Simulation summary

* LiBaSrCuO$_4$ (Pmmm): optB88-vdW enthalpy of mixing ΔH$_{mix}$ from the P4/mmm end members LiSr$_2$CuO$_4$ and LiBa$_2$CuO$_4$ 13.07 meV atom⁻¹